Computed values

When NdHfSbO6 [P312] is calculated with HSE06, of the electrons alone, at long wavelengths, the linear birefringence is 0.121 and the refractive index (RI) is 1.902.